Simulation summary

With r²SCAN, we obtain for Cl substituting for Si at the (112)[1-10] symmetric tilt grain boundary in C11b MoSi2 (1.22 solute atoms per nm²) (remark: not checked against measurements) a minimum E_seg with respect to an equivalent bulk MoSi2 site (negative if bound) of -1.31 eV.